{"formula": "MoPd9Ag2", "sg": "P4/mmm", "case": "neutral O_i center, pure-element reservoirs, 24-atom supercell", "xc": "r²SCAN", "E_f [eV]": 0.03}
{"formula": "Ba5Bi3O", "sg": "Fmmm", "case": "neutral Va_O center, pure-element reservoirs, 36-atom supercell", "xc": "HSE06", "remark": "doubtful: it includes the strain energy of another functional's geometry", "E_f [eV]": 4.60}
{"formula": "Mg4ScZn5", "sg": "P4/mmm", "case": "neutral Va_Sc center, pure-element reservoirs, 40-atom supercell", "xc": "r²SCAN", "remark": "doubtful", "E_f [eV]": 1.67}
{"formula": "Ti3HfCN3", "sg": "Amm2", "case": "neutral C_i center, pure-element reservoirs, 32-atom supercell", "xc": "HSE06", "remark": "doubtful: it includes the strain energy of another functional's geometry", "E_f [eV]": 4.92}
{"formula": "ordered HfS1.5Te0.5", "case": "neutral Va_S center (site 1 of 3) in a sheet, pure-element reservoirs, 36-atom supercell", "xc": "r2SCAN+SOC", "remark": "doubtful: it includes the strain energy of another functional's geometry", "E_f [eV]": 4.16}
{"formula": "Mg5In", "sg": "Cmmm", "case": "neutral Mg_In center, in the indium-rich limit, using a cell of 36 atoms", "xc": "SCAN", "remark": "doubtful: it includes the strain energy of another functional's geometry", "E_f [eV]": 0.85}
{"formula": "ScGeSbTe4", "sg": "Cm", "case": "neutral Va_Sc center (site 2 of 2), pure-element reservoirs, 42-atom supercell", "xc": "r²SCAN", "remark": "doubtful", "E_f [eV]": 4.68}
{"formula": "Sr2MgGa3Sn4", "sg": "C222", "case": "neutral Va_Ga center (5-fold site), pure-element reservoirs, 30-atom supercell", "xc": "PET-OMAD-S (machine-learned potential)", "remark": "doubtful", "E_f [eV]": 0.03}
{"formula": "CsSr2Nb3O10", "sg": "P4/mmm", "case": "neutral O vacancy (5-fold site), 32-atom cell, from the pure elements", "xc": "HSE06", "remark": "doubtful: it includes the strain energy of another functional's geometry", "E_f [eV]": 5.76}
{"formula": "Li2MgZnN2", "sg": "R3m", "case": "neutral Zn_N center (next to 4 Li, 3 Mg and 1 Zn), pure-element reservoirs, 24-atom supercell", "xc": "vdW-DF-cx", "remark": "doubtful: it includes the strain energy of another functional's geometry", "E_f [eV]": 7.82}
{"formula": "KLaGeSe4", "sg": "P21", "case": "neutral K_i center, pure-element reservoirs, 28-atom supercell", "xc": "AM05", "remark": "doubtful: it includes the strain energy of another functional's geometry", "E_f [eV]": -0.30}
{"formula": "LaZrTe3", "sg": "C2/m", "case": "neutral Va_Zr center, pure-element reservoirs, 30-atom supercell", "xc": "HSE06", "remark": "doubtful: it includes the strain energy of another functional's geometry", "E_f [eV]": 1.90}
{"formula": "InGa6AlN8", "sg": "F-43m", "case": "neutral Al-on-Ga antisite, 32-atom cell, from the pure elements", "xc": "PBEsol", "E_f [eV]": -1.73}
{"formula": "MgZn2O3", "sg": "Pm", "case": "neutral Va_O center (site 2 of 6), pure-element reservoirs, 24-atom supercell", "xc": "HSE06", "remark": "doubtful: it includes the strain energy of another functional's geometry", "E_f [eV]": 4.47}
{"formula": "Mn6CN2", "sg": "P-31m", "case": "neutral H_i center, pure-element reservoirs, 27-atom supercell", "xc": "OFR2", "remark": "doubtful: it includes the strain energy of another functional's geometry", "E_f [eV]": 0.09}
{"formula": "TiMo2Al2", "sg": "P4/mbm", "case": "neutral Al vacancy, 30-atom cell, from the pure elements", "xc": "HSE06", "remark": "doubtful: it includes the strain energy of another functional's geometry", "E_f [eV]": 3.78}